DFT results

Formula, Space group, Case, Theory, Remark, Result
Rb3OBr, Pm-3m, -, r2SCAN+rVV10, -, density 3.66 g/cm³; energy above competing phases 20 meV/atom; cohesive energy 2.82 eV/atom
2H-NbS₂, P6₃/mmc, -, r2SCAN+rVV10, -, magnetic moment 0.00 μB per atom
ZrNiGeSi2, Cmmm, -, "PBE, from the Fermi surface", -, mean plasma frequency 2.79 eV
CuZn₃, P6₃/mmc, -, r2SCAN, -, density 8.22 g/cm³; energy above competing phases -3 meV/atom; cohesive energy 2.17 eV/atom; states at Fermi level 0.20 per eV per atom
CsTlI3, Cm, -, r2SCAN, -, density 4.75 g/cm³; energy above competing phases 78 meV/atom; cohesive energy 2.27 eV/atom; states at Fermi level 0.09 per eV per atom
Na2BiCuCl6, R3, -, r2SCAN+rVV10, -, static dielectric constant 7.2
Ag₂ZrBr₆, P3̄1m, -, r2SCAN+rVV10, -, density 5.24 g/cm³; cohesive energy 3.41 eV/atom
RaHfS₃, P6₃/mmc, -, HSE06, -, calculated least direct gap 1.08 eV
LiZrP, P6₃/mmc, -, r2SCAN, -, calculated band gap 0.00 eV
Nb₃N₄, P6̄m2, -, LDA, -, volume 10.2 Å³ per atom
NaCuCo₂O₄, P3̄m1, temperature: 300, Boltzmann equation in PET-MAD (on a structure that the potential relaxed and DFT didn't), -, free path beyond which half of the heat is carried at 300 K by the Boltzmann equation in a learned potential 65.0 nm
CaTi₃S₆, P3̄1m, -, r2SCAN, the magnetic order is undecided, magnetic moment 0.00 μB per atom